Simulation summary

Calculations on MeOH adsorbed on diamond(100)-(2×1), with one H on each dimer atom (coverage 0.99 per nm², intact) with r²SCAN+rVV10 (remark: not checked against measurements) yield an adsorption energy, negative when adsorption is favourable of -0.22 eV.
With r²SCAN+rVV10, we obtain for a short-circuited capacitor of tetragonal P42/nmc Hf₀.₅Zr₀.₅O₂(100) with Ti-terminated TiN(111) electrodes (8 cation planes thick, ordered alloy, clamped to the polar phase's lattice, pseudocubic indices, fourfold axis in the plane along the polar phase's long axis, rock-salt TiN strained to fit the film, abrupt single-domain model) (remark: not checked against measurements) a minimum principal strain of the electrode matched to the film (tensile positive) of 1.2 % and an electrode ε1 (higher principal value, matched to film, tensile +) of 1.4 %.
Calculations on HBr on a suspended single layer of MoS₂ (coverage 0.72 per nm², intact) with r²SCAN+rVV10 yield a surface preparation energy (distortion to the adsorption geometry) of 0.00 eV, an adsorbate contribution to the deformation energy of 0.00 eV, an adsorbate-slab interaction energy, excluding deformation energies of -0.17 eV, a nonlocal correlation contribution to the adsorption energy (dispersion) of -0.11 eV, a ΔZPE of adsorption of 0.02 eV and a maximum adsorbate vibrational wavenumber (harmonic approximation) of 2487 cm⁻¹.
With HSE06 on r²SCAN geometries, we obtain for an In atom (with a share of the trapped electrons; neighbours O at 2.12, 2.16, 2.16 and 2.16 Å; nearest metal Ga at 2.81 Å; 5.45 Å from the defect) at interstitial H (charge -1; as a hydroxyl; nearest metals In at 2.6 Å, Ga at 2.7 Å, In at 2.7 Å, In at 2.7 Å and In at 2.8 Å) in amorphous mixed oxide of indium, gallium and zinc in the atomic proportions 10:1:1 (remark: such values missed their lab check, which had only other elements; a learned potential made the glass; it may ionize in a larger cell; metals trap two of the electrons, and in HSE06 such forms are almost never as stable as charge +1) a nuclear quadrupole interaction constant C_Q(¹¹⁵In) of -149 MHz and an asymmetry parameter of the nuclear quadrupole interaction of 0.51.
Calculations on *CH₃CH → *CH₂CH + *H on the Al/Co-terminated CoAl(110) facet with harmonic transition-state theory on r²SCAN+rVV10//rev-vdW-DF2 (remark: the same calculation in rev-vdW-DF2 missed its lab check on barriers; the slab's lower magnetic state isn't used) yield a log10(k1/s⁻¹), forward step, T = 200 °C of 8.6, a log10(k1/s⁻¹), forward step, T = 300 °C of 9.1, a log10(k1/s⁻¹), forward step, T = 400 °C of 9.5 and a log10 kb (s⁻¹ per site, unit coverages) at 300 °C of 5.0.
With r2SCAN meta-GGA, we obtain for an O atom (neighbours Zn at 1.91 Å (which has 3 O), Zn at 1.93 Å (4 O), Zn at 2.07 Å (4 O), In at 2.24 Å (5 O); 2.67 Å from the defect) at an O vacancy (charge +1; the missing O was bonded to 2 In, 1 Ga and 1 Zn; nearest metals Ga at 1.9 Å, Zn at 2.0 Å, In at 2.2 Å, In at 2.3 Å and In at 3.7 Å) in a-InGaZnO₄ cooled at a rate of 270 × 10¹² K/s (remark: a learned potential made the glass; it may ionize in a larger cell; this form is never the stable one in HSE06) a s-channel spin population in the atom's projector augmented-wave sphere of 0.007 electrons and an on-site p spin magnetisation within the PAW radius of 0.023 electrons.
Calculations on an O atom (bonded to 2 In and 1 Ga; 3.94 Å from the defect) at interstitial H (charge +1; as a hydroxyl; nearest metals In at 2.4 Å, In at 2.6 Å, In at 2.7 Å, Zn at 2.7 Å and In at 3.1 Å) in amorphous In-Ga-Zn oxide (In:Ga:Zn = 4:1:1) with LAK on r²SCAN geometries (remark: such values missed their lab check; a learned potential made the glass) yield an electric quadrupole coupling constant C_Q of the O-17 nucleus of 4.98 MHz.
With HSE06 ΔSCF on r²SCAN geometries, we obtain for an In atom (with a share of the trapped electrons; neighbours O at 2.09, 2.16, 2.26 and 2.30 Å; nearest metal Ga at 2.59 Å; 3.62 Å from the defect) at an O vacancy holding one H (charge -1; as H on metal; the missing O was bonded to 2 Ga and 1 Zn; nearest metals Zn at 1.7 Å, Ga at 1.8 Å, Ga at 2.6 Å, Zn at 2.9 Å and In at 3.2 Å) in amorphous mixed oxide of indium, gallium and zinc in the atomic proportions 2:1:2 (remark: not checked against measurements; a learned potential made the glass; it may ionize in a larger cell; metals trap two of the electrons, and in HSE06 such forms are almost never as stable as charge +1; includes a lasting rearrangement of the glass; without the cell's charged background, about 0.2 eV higher per unit of positive charge) an In 3d core-level binding energy shift relative to the In average in the defect-free film of -0.32 eV.
Calculations on B_N in beta-Si₃N₄ (2c (on the threefold axis) N site, neutral, B relaxed off the site, 1e20 defects/cm³, averaged over directions) with PBEsol (partly with r²SCAN force constants) + T-matrix and Boltzmann transport (remark: the same calculation in r2SCAN missed its lab check; this method makes the pure crystal's conductivity far too high) yield a κL (300 K, boundary MFP 20 nm) of 18.3 W/m·K, a κL (300 K, boundary MFP 100 nm) of 38.6 W/m·K and a κL (300 K, boundary MFP 1000 nm) of 73.8 W/m·K.
With r²SCAN-D4//ωB97X-D3(BJ), we obtain for the gas-phase dissociation CuCl(vtms) → CuCl + SiMe3(vinyl) (vtms: vinyltrimethylsilane) (remark: not checked against measurements) a BDE at 0 K of 2.22 eV.
Calculations on the loss of the CH₃CH(CH₃)NC(CH₂)NCH(CH₃)CH₃ ligand from Co(CH₃CH(CH₃)NC(CH₂)NCH(CH₃)CH₃)* to give Co* + CH₃CH(CH₃)NC(CH₂)NCH(CH₃)CH₃* on the Si termination of CoSi₂(111) with optB88-vdW//rev-vdW-DF2 (remark: the same calculation in rev-vdW-DF2 missed its lab check; the saddle has no imaginary mode on a rigid slab; DFT didn't follow the whole path; the saddle is mainly another motion than the bond's breaking) yield an activation energy from the adsorbed reactant of 1.12 eV.
With PBEsol ΔSCF on r²SCAN+rVV10 geometries, we obtain for a C atom (bonded to H, N and C, and to Si of the surface) of intact adsorbed pyridine on bare NiSi(010), in the setting Pnma, whose b is the shortest axis (coverage 0.89 per nm²) (remark: not checked against measurements; the thin slab distorts; the surface is metastable, as it has a lower form) a core-level C 1s binding-energy shift (relative to C bonded to H, N and C in gaseous pyridine, after adding the adsorbate-free surface's work function) of -1.34 eV.
Calculations on the gas-phase dissociation GaMe2(dmae)⁺ → GaMe(dmae) + CH3⁺ (dmae: 2-dimethylaminoethoxo) with ωB97M-V//ωB97X-D3(BJ) (remark: not checked against measurements) yield a ΔE_diss(0 K) of 5.08 eV.
With HSE06 hybrid DFT, we obtain for the F_O defect in a-In-Ga-Zn-O with a cation ratio of In:Ga:Zn = 5:1:6 (at an O site originally bonded to Ga at 1.90 Å, Zn at 1.97 Å, In at 2.11 Å, Zn at 2.12 Å, Fermi level at the conduction band minimum, against ½F2 and ½O2) (remark: a learned potential made the glass; not checked against measurements; one site in one model; includes a lasting rearrangement of the glass) an E^f (q = -1) of 1.15 eV.
With r²SCAN+rVV10 with PBEsol's Born charges and ε∞, we obtain for (Al, Ta) co-doped SrTiO₃ perovskite (1 Al and 1 Ta on Ti sites per 4 f.u.) (lowest arrangement found, stress-free, space group P4/m, pseudocubic axes a ≤ b ≤ c, single domain at 0 K and fixed strain) (remark: this method missed its lab check; omits the quantum motion that keeps real SrTiO3 non-polar) a dielectric constant along c between fields of ±1 MV/cm of 99.6, a P_ind along c (E = 1 MV/cm) of 8.73 μC/cm2 and a Wst (1 MV/cm, E ∥ c) of 3.43 J/cm³.
With scalar-relativistic r²SCAN, we obtain for the W + Re system (two neutral atoms in free space) (lowest electronic state found, the interaction energy over the bare nuclei's repulsion) (remark: not checked against measurements) a screening function Φ(R = 0.45 Å) of 0.0413, a screening function Φ(R = 0.5 Å) of 0.0322, a screening function Φ(R = 0.6 Å) of 0.0195, a screening function Φ(R = 0.7 Å) of 0.0123, a screening function Φ(R = 0.8 Å) of 0.00792 and a screening function Φ(R = 0.9 Å) of 0.00515.
With r2SCAN meta-GGA, we obtain for Si on Hf's site next to a vacancy of Hf in monoclinic HfO2 (P21/c) (charge -4, C1 symmetry, atom: the defect's Si, with 4 O and 1 Hf as neighbours) an on-site force constant along the stiffest axis (all other atoms fixed) of 62.4 eV/Å², an on-site force constant along the intermediate principal axis (all other atoms fixed) of 45.7 eV/Å² and an on-site IFC (softest axis, other atoms fixed) of 26.3 eV/Å².
Calculations on chlorine-doped 2H-WS₂ (P63/mmc) at a doping level of 5.7×10²⁰ atoms/cm³ (1.56% S-site substitution) (bulk layered crystal, periodic array of neutral dopants, at the undoped r2SCAN+rVV10 lattice) with r²SCAN on r²SCAN+rVV10 geometries (remark: the same calculation in HSE06 missed its lab check) yield a spin–orbit coupling (SOC) correction to the optical mass for rigid-band filling of the pure host to the same electron density of 5 %.
With r²SCAN on HSE06 geometries, we obtain for B on Si's site next to Zn on Si's site in diamond cubic Si (Fd-3m) (charge 0, spin 1/2, about Cs symmetry, nucleus: Si with 4 Si at 2.35 to 2.36 Å, 3.79 Å from the atom with the most spin, mean of 2 alike) (remark: the ground state is unsure; probably depends on the cell's size) a ∫(ρ↑ − ρ↓) dV over the atom's Voronoi cell of 0.016 electrons.
With PBEsol on r²SCAN geometries, we obtain for W_Hf in cubic HfN (Fm3̄m) (rich limits set by the pure elements or spontaneous vacancies, ignoring other compounds) (remark: not checked against measurements) an E_sol(W), Hf-rich, μ_W = E_bulk(W) of 3.23 eV and an E_sol(W), N-rich, μ_W = E_bulk(W) of 1.34 eV.
With transition-state theory on r²SCAN+rVV10, we obtain for the reaction Si-H* + SiMe3(NMe2) → Si-NMe2* + SiHMe3 (SiMe3(NMe2) = (dimethylamino)trimethylsilane) on Si0.5Ge0.5(100)-(2×1), with one H on each dimer atom (1.22 nm² cell, gas at 10 Pa) (remark: this method missed its lab check on sticking probabilities; one random arrangement of the alloy; with estimated vibrations) a lg(A/s⁻¹) for the forward reaction of the adsorbed reactant, T = 250 °C of 11.0 and a base-10 logarithm of the unimolecular rate constant from the adsorbed state in s⁻¹ at 250 °C of -1.9.
With RPBE on rescaled r²SCAN geometries, we obtain for a pair of substitutional tungsten (replacing copper) and interstitial carbon atoms in cubic Cu (Fm3̄m) (108-site supercell, 4.09 Å apart, sharing 1 host neighbour, C beside 6 Cu) (remark: not checked against measurements) an E_bind (> 0 attractive, < 0 repulsive) of 0.048 eV.
Calculations on the aqueous oxidation of the Si-Si bond of SiH2-SiH2 in the ring SiH2(SiH2)3 (a cluster model of amorphous silicon) by HO2⁻ (3 further explicit waters, etchant at 1 mol/L, multistep oxidation) with r²SCAN-D4/SMD//B3LYP-D4 (remark: this method missed its lab check; the change with temperature is unreliable) yield a log10 of the pseudo-first-order Eyring rate constant per bond in s⁻¹ at 80 °C and 1 mol/L etchant of 8.0.
With r²SCAN ΔSCF, we obtain for the V_S-Cl_S complex in 2H-WS₂ (2H polytype, at the measured lattice, charge -1, atom: S with 3 W at 2.40 to 2.46 Å and 1 Cl at 3.10 Å, 3.1 Å from the defect) (remark: such values missed their lab check, which had only other elements) a S 2p XPS chemical shift relative to the defect-free host of -0.65 eV, a S 2p initial-state CLS vs. defect-free bulk of -0.57 eV and a ΔEB(S 2p) due to final-state effects (vs. the pristine host) of -0.08 eV.